Calculated properties

compound & space group & case & theory & remark & result \\
\hline
AgMgPdZr & F-43m, no. 216 & - & DFT (r2SCAN) & without LO-TO splitting & top zone-centre optical mode 247 cm⁻¹ \\
La6O12U & R-3, no. 148 & +1% biaxial strain in the (0001) plane & DFT (PBEsol) & without LO-TO splitting & top zone-centre optical mode 679 cm⁻¹ \\
Ta3Cr2Mo4 & P-3m1 & - & DFT (r2SCAN) & doubtful: the reference from which the result counts may be unsound & enthalpy of formation 0.07 eV/atom \\
BaFeN3 & Pmc2_1, no. 26 & - & mBEEF & - & atomic volume 17.7 Å³ per atom \\
Li2RaSe4Si & I-42m, no. 121 & - & DFT (PBEsol) & - & electron effective mass m* 0.40 m_e \\
NaO6Pb2Sc & R3, no. 146 & - & SevenNet-l3i5+D3(BJ) (machine-learned potential) & - & G_Hill 48.06 GPa; Young's modulus (Voigt–Reuss–Hill average) 125.0 GPa; single-crystal elastic constant C11 183.6 GPa; single-crystal elastic constant C12 87.81 GPa; single-crystal elastic constant C13 66.95 GPa; single-crystal elastic constant C33 144.4 GPa \\
AlF2MoO & P4/mmm, no. 123 & on the lattice of MoInOF2 & DFT (r2SCAN) & doubtful & largest on-site spin moment 0.985 μ_B \\
Ag2Au6BiSb & C2, no. 5 & - & DFT (PBEsol) & - & D(E) averaged from about 0.2 eV below to about 0.2 eV above E_F 0.371 states/eV per atom \\